r²SCAN predicts that Cu2CdGeTe4 (space group I-42m) has an enthalpy of formation of -0.23 eV/atom.
r²SCAN gives tetragonal AgPd2Zn (space group P4/mmm, no. 123) (remark: without LO-TO splitting) a highest phonon wavenumber at q = 0 (without LO–TO splitting) of 213 cm^-1.